First-principles data

1. TaNbCu3Al3 [P4mm, no. 99], Li_Cu defect (next to 2 Al, 6 Cu, 2 Nb and 2 Ta), substitution level 1/12: r²SCAN D(E) averaged from about 0.4 eV below to about 0.4 eV above EF 0.527 states/eV per atom
2. CuAu-type NbIr, Al_Ir defect, substitution level 1/16: r²SCAN+SOC D(E) averaged from about 0.4 eV below to about 0.4 eV above EF 0.744 states/eV per atom
3. Cs4Na2Li2TeSe3 [Fmm2, no. 42]: GGA-PBEsol average electron effective mass 0.24 m_0
4. Mg2Cd2S3Te [Cmmm], neutral Te vacancy, 32-atom cell: r²SCAN average displacement of first-nearest-neighbor atoms away from the defect site -0.424 angstrom, largest displacement of a host atom 0.680 angstrom
5. SrNiGe2 [R-3m, no. 166], Ge_Ni^{×} defect, simulation box of 32 atoms: r²SCAN average displacement of first-nearest-neighbor atoms away from the defect site 0.208 angstrom, largest displacement of a host atom 0.209 angstrom
6. TmCo2Ge2 [I4/mmm, no. 139], (100) surface, thickness t = 3.9 Å: PBEsol+DMFT largest screened d-shell local moment in the paramagnetic phase 0.332 μ_B, maximum instantaneous local moment of a d shell 1.436 μ_B, quasiparticle mass renormalization 1.465
7. lanthanum dititanate (La2Ti2O7) [C2/m, no. 12], V_O^{×} defect (site 1 of 3), pure-element reservoirs, 33-atom supercell: GGA-PBEsol energy of formation 6.0 eV
8. Ti2CuAl3 [P63/mmc, no. 194], (10-10) surface, thickness t = 13.3 Å: HSE total magnetic moment per atom 0.4 μB/atom